1. SnSSe [Cc, monoclinic], +1.6% uniaxial strain along [010], other dimensions held: DFT (PBEsol) (remark: doubtful) hole mass (harmonic mean over directions) 0.453 m_e